Formula; Symmetry; System; Theory; Remark; Result
Zn₆Se₅Te; P31m, No. 157; neutral Zn vacancy defect (site 2 of 3), 36-site supercell; PBEsol; -; "net spin moment of the cell 0.003 μB; largest spin moment on one atom 0.000 μB"
BiCoO₃; Pnma, No. 62; neutral O vacancy defect (2-fold site), 40-site supercell; HSEsol; -; "net spin moment of the cell 6 μB; largest spin moment on one atom 2.503 μB"
Y2CoNiB2N2; P-4m2; neutral Co interstitial, 32-atom cell; HISS; -; "net spin moment of the cell 4.862 μB; largest spin moment on one atom 1.422 μB"
kesterite-type Cu₂ZnGeTe₄; -; Fe-for-Ge substitution, 1 out of 4; r²SCAN+rVV10; -; "net spin moment of the cell 4.002 μB; largest spin moment on one atom 3.524 μB"
In₅Ga₃Se₅S₃; P3m1, No. 156; Hg-for-Ga substitution (site 2 of 3), with 16.7% mercury; r²SCAN+D3(BJ)-ATM; doubtful; "net spin moment of the cell 0.102 μB; largest spin moment on one atom 0.033 μB"
Hf₃Si₃N₈; C2, No. 5; Ga-for-Si substitution (site 2 of 2), 1 out of 6; PBEsol; -; "net spin moment of the cell 0.999 μB; largest spin moment on one atom 0.143 μB"
RbICl; P-1, No. 2; Ba-for-Rb substitution, 1 out of 10; vdW-DF-C09; -; "net spin moment of the cell 1 μB; largest spin moment on one atom 0.447 μB"
ZnInPS; R3m, No. 160; Ga-for-Zn substitution, 1 out of 7; r²SCAN+D3(BJ)-ATM; -; "net spin moment of the cell 0.926 μB; largest spin moment on one atom 0.227 μB"
PtS2O8; C2/m; Sb substituting for Pt, 1 in 4; r²SCAN+D3(BJ); -; "net spin moment of the cell 1 μB; largest spin moment on one atom 0.222 μB"
HMnCl₃; -; Cu-for-Mn substitution in a sheet, 1 out of 6; PBEsol; not the ground state; "net spin moment of the cell 24 μB; largest spin moment on one atom 4.361 μB"
Sr₃VN₃; Cmcm, No. 63; neutral vanadium vacancy defect, 28-site supercell; GAM; -; "net spin moment of the cell 3 μB; largest spin moment on one atom 0.740 μB"
Li₂B₂S₅; Cmcm, No. 63; Sb-for-S substitution (site 1 of 3), 1 out of 30; r²SCAN+D4; -; "net spin moment of the cell 1 μB; largest spin moment on one atom 0.189 μB"
K₃AlO₃; C2/m, No. 12; neutral Al vacancy defect, 28-site supercell; r²SCAN+rVV10; -; "net spin moment of the cell 3 μB; largest spin moment on one atom 0.912 μB"
KFeAs; P4/nmm; Cu substituting for Fe, 1 in 8; r2SCAN; doubtful; "net spin moment of the cell 16.43 μB; largest spin moment on one atom 2.513 μB"
Cu3PS4; Pmn21; I substituting for S (site 2 of 3), 6.25% I; r²SCAN+rVV10; -; "net spin moment of the cell 1 μB; largest spin moment on one atom 0.203 μB"
CrNi₇; P-6m2, No. 187; Cu-for-Ni substitution (site 1 of 3), 1 out of 21; r2SCAN; doubtful; net spin moment of the cell 19.95 μB
ordered In₀.₂₅Ga₀.₇₅N; P3m1, No. 156; neutral Ga vacancy defect (site 1 of 6), 48-site supercell; r2SCAN; -; "net spin moment of the cell 3 μB; largest spin moment on one atom 0.600 μB"
CdRhF₆; R-3, No. 148; neutral Cd vacancy defect, 32-site supercell; r2SCAN; -; "net spin moment of the cell 6 μB; largest spin moment on one atom 0.914 μB"
ordered MoS₁.₅Se₀.₅; R3m, No. 160; As-for-Se substitution (site 1 of 2), 1 out of 6; rVV10; doubtful: it relaxed to a cell whose proportions differ from the given one's by over 8%; "net spin moment of the cell 0.252 μB; largest spin moment on one atom 0.046 μB"
cubic double perovskite Sr₂AlTaO₆; -; As-for-O substitution, 1 out of 24; SOGGA11; -; "net spin moment of the cell 1 μB; largest spin moment on one atom 0.273 μB"
cubic perovskite KVF₃; -; Ba-for-K substitution, 1 out of 8; PBEsol+U; "not the ground state; doubtful: the moment doesn't fit the electron count, so bands are partly filled on this k-mesh"; "net spin moment of the cell 24.48 μB; largest spin moment on one atom 2.750 μB"
In₂Ga₆Se₇S; P3m1, No. 156; Cl-for-Se substitution (site 3 of 7), 1 out of 21; r2SCAN; doubtful; "net spin moment of the cell 0.250 μB; largest spin moment on one atom 0.023 μB"
CoPd6Zn; P4/mmm; neutral O interstitial, 32-atom cell; r2SCAN; doubtful; net spin moment of the cell 13.94 μB
CdIn₂O₄; I4₁/amd, No. 141; W-for-Cd substitution, 1 out of 4; r2SCAN; doubtful: the moment doesn't fit the electron count, so bands are partly filled on this k-mesh; "net spin moment of the cell 2.111 μB; largest spin moment on one atom 1.008 μB"
Ba2LaRuO6; P-1; S substituting for O (site 1 of 3), 1 in 24; PBEsol; not the ground state; "net spin moment of the cell 12 μB; largest spin moment on one atom 1.632 μB"
CdSnSCl₂; Cmcm, No. 63; Se-for-Cl substitution, 1 out of 12; rVV10; -; "net spin moment of the cell 1 μB; largest spin moment on one atom 0.285 μB"
HP2-SiS₂; P2₁/c, No. 14; Re-for-Si substitution (site 3 of 3), 1 out of 12; N12; -; "net spin moment of the cell 1.001 μB; largest spin moment on one atom 0.562 μB"
Mg3Cd5S8; R3m; neutral Mg vacancy (site 2 of 3), 48-atom cell; r²SCAN+rVV10; doubtful: the moment doesn't fit the electron count, so bands are partly filled on this k-mesh; "net spin moment of the cell 1.859 μB; largest spin moment on one atom 0.301 μB"
α-BiFeO₃; -; Re-for-Fe substitution, 1 out of 8; WC; doubtful: the moment doesn't fit the electron count, so bands are partly filled on this k-mesh; "net spin moment of the cell 2.134 μB; largest spin moment on one atom 3.724 μB"
Pb₂CdSeTe₂; P-3m1, No. 164; As-for-Te substitution, 1 out of 8; optB88-vdW; doubtful: the moment doesn't fit the electron count, so bands are partly filled on this k-mesh; "net spin moment of the cell 0.821 μB; largest spin moment on one atom 0.139 μB"
NbOsSb; F-43m; neutral Os vacancy, 24-atom cell; LAK; doubtful: the moment doesn't fit the electron count, so bands are partly filled on this k-mesh; "net spin moment of the cell 1.695 μB; largest spin moment on one atom 0.353 μB"
chalcopyrite CuAlS₂; I-42d, No. 122; Se-for-Al substitution, 1 out of 8; PBEsol; doubtful; "net spin moment of the cell 0.330 μB; largest spin moment on one atom 0.067 μB"